Calculated properties

G0W0 with the Bethe-Salpeter equation (from r2SCAN) gives rhombohedral K2LiAlF6 (space group R-3m) a calculated G0W0+BSE optical gap of 11.19 eV, a lowest direct excitonic transition energy from G₀W₀ and the Bethe–Salpeter equation of 11.19 eV and a calculated excitonic binding energy entering the optical bandgap of 1.55 eV.
G0W0 with the Bethe-Salpeter equation (from r2SCAN) predicts that Ga5AlB6O18 (space group No. 147) has a calculated G0W0+BSE optical gap of 6.93 eV and a calculated excitonic binding energy entering the optical bandgap of 0.55 eV.